When CuAs2Se (space group P3m1) is calculated with r2SCAN+rVV10, the spectral reflectance R(λ) at 450 nm is 36 %, the spectral reflectance R(λ) at 550 nm is 39 %, the spectral reflectance R(λ) at 633 nm is 37 % and the spectral reflectance R(λ) at 650 nm is 38 %.
When PdNiLiO4 (space group Imma) is calculated with r2SCAN+U, the net magnetization is 0.1 μ_B/atom.
We ran r²SCAN on Ga3MnTi6 (space group P2_1/m) and found that its Ti 3d PDOS per atom integrated over occupied states is 2.9, its EF-referenced center of mass of the occupied Ti 3d partial DOS is -1.56 eV, its Mn 3d PDOS per atom integrated over occupied states is 6.0, its EF-referenced center of mass of the occupied Mn 3d partial DOS is -1.65 eV, its Ga 4s PDOS per atom integrated over occupied states is 1.2 and its EF-referenced center of mass of the occupied Ga 4s partial DOS is -6.94 eV.
When In3Pt2PdY3 (space group P-62m) is calculated with r²SCAN, the reflectance dip wavelength is 400 nm and the reflectance at the dip minimum is 43 %.
We ran HSE on CeSnBr6 (space group C2/m) and found that its computed direct band gap is 1.43 eV, its computed band gap with SOC is 1.15 eV and its computed lowest direct bandgap including spin-orbit interaction is 1.30 eV.
When PdKCsCl6 (space group P312) is calculated with r2SCAN+rVV10, the E(VB) − E(VB−1) is 0.00 eV.
We ran r²SCAN on AuPd2Y8 (space group C2/m) and found that its heat of formation is -0.5 eV/atom.
When HfZrP2 (space group P-3m1) is calculated with r²SCAN, the unscreened Drude plasma energy is 3.27 eV, the smallest eigenvalue of the unscreened plasma frequency tensor is 2.44 eV, the lowest plasmon energy is 19.11 eV, the −ε′/ε″ (633 nm) is 0.13, the solar absorptance at zero transmittance is 45 % and the luminous transmittance T_lum for a 10 nm thin film is 27 %.
We ran HSE on C6H6CdN10O2S (space group P-1) and found that its computed direct band gap is 4.22 eV and its computed band gap with SOC is 4.21 eV.
We ran r2SCAN+U shifted to the HSE06 gap on CoCs2TeO6 (space group C2/m) and found that its direct-transition absorption onset at α = 1 × 10⁴ cm⁻¹ is 3.28 eV, its computed absorption onset energy minus bandgap is 0.38 eV, its direct-transition absorption onset at α = 10 × 10⁴ cm⁻¹ is 3.51 eV, its direct-transition absorption coefficient α(589 nm) is 0.00 per μm and its ideal PCE at 0.5 μm absorber thickness (direct transitions only) is 2.2 %.
We ran r²SCAN on GaIn3Sc6 (space group P2_1/m) and found that its plasma frequency is 1.65 eV, its r.m.s. Fermi speed is 1.86 ×10⁵ m/s, its product of resistivity and mean free path is 36.9 ×10⁻¹⁶ Ω m², its min. plasma freq. is 1.50 eV, its plasma frequency along the direction where it is highest is 1.84 eV and its product of bulk resistivity and mean free path (ρ0λ) along the optimal axis is 30.1 ×10⁻¹⁶ Ω m².
When Nb5YK2O15 (space group P4/mbm) is calculated with r2SCAN shifted to the HSE06 gap, the direct-transition absorption onset at α = 1 × 10⁴ cm⁻¹ is 3.98 eV, the computed absorption onset energy minus bandgap is 0.68 eV, the direct-transition absorption onset at α = 10 × 10⁴ cm⁻¹ is 4.34 eV, the direct-transition absorption coefficient α(589 nm) is 0.00 per μm and the ideal PCE at 0.5 μm absorber thickness (direct transitions only) is 0.1 %.